Simulation summary

Formula; Space group; Case; Functional; Drude plasma energy ħω_p [eV]
TaRuP; Pnma; -; r2SCAN, from the optical spectrum; 2.07
CsPt4Ge4; I4/m; -; r2SCAN, from the optical spectrum; 2.86
Heusler Rh2HfAl; -; -; r2SCAN, from the optical spectrum; 4.67
BaRu2Ge2; Fddd; -; r2SCAN, from the optical spectrum; 1.72
ZrICl; P3m1; wavelength: 633, thickness: 10; PBE+D3, from the optical spectrum; 2.49
Lu2In3Sn3; R-3m; -; r2SCAN+rVV10, from the optical spectrum; 6.80
Sr2GaSi3; P-6m2; -; r2SCAN, from the optical spectrum; 4.67
K6HCl3; P3m1; -; r2SCAN, from the optical spectrum; 2.11
Li2NiGe; F-43m; -; r2SCAN, from the optical spectrum; 6.83
NbPdZn2; Fm-3m; wavelength: 633, thickness: 10; r2SCAN, from the optical spectrum; 3.53
Sr2Bi3Sb3; P4mm; -; r2SCAN+rVV10, from the optical spectrum; 6.45
ScThS3; Cmcm; -; r2SCAN+rVV10, from the optical spectrum; 2.20
NbOsB3; Cmcm; -; r2SCAN, from the optical spectrum; 4.73
SrGa3; Cmcm; wavelength: 633, thickness: 10; r2SCAN+rVV10, from the optical spectrum; 4.45
ScGe; Cmcm; -; r2SCAN, from the optical spectrum; 3.97
CaScPt2; Fm-3m; wavelength: 633, thickness: 10; PBEsol, from the optical spectrum; 6.62
LuCuAl; P-62m; -; r2SCAN, from the optical spectrum; 4.40
In13N3; R3m; wavelength: 633, thickness: 10; r2SCAN+rVV10, from the optical spectrum; 5.52
B2 CaPd; -; wavelength: 250, thickness: 10; PBE, from the optical spectrum; 4.68
Ba5Ac2Nb16O40; P2/m; wavelength: 555, thickness: 200; r2SCAN, from the optical spectrum; 2.50
HgI4; C2/c; -; r2SCAN+rVV10, from the optical spectrum; 4.25
Zr3CuAl5; P-3m1; -; r2SCAN, from the optical spectrum; 2.44
CuAsTe; P2_1/m; -; r2SCAN, from the optical spectrum; 4.45
Sc2InC; P6_3/mmc; -; r2SCAN, from the optical spectrum; 4.08
NiTe2; Pa-3; wavelength: 250, thickness: 10; PBEsol, from the optical spectrum; 3.06
K7Sr2P; P-3m1; -; r2SCAN, from the optical spectrum; 3.30
AlB2-type TiB2; P6/mmm; wavelength: 633, thickness: 10; r2SCAN, from the optical spectrum; 3.73
Ba4Sb5Br2; I4/mmm; -; r2SCAN, from the optical spectrum; 4.61
Cs4Ag3Cl3; R-3m; wavelength: 633, thickness: 10; r2SCAN, from the optical spectrum; 3.22
KNa2Li2Bi4; I4/mmm; -; r2SCAN+rVV10, from the optical spectrum; 6.85
BaPdGe; P2_13; -; r2SCAN, from the optical spectrum; 2.13
NaLi5Sn2; R3m; -; r2SCAN, from the optical spectrum; 4.43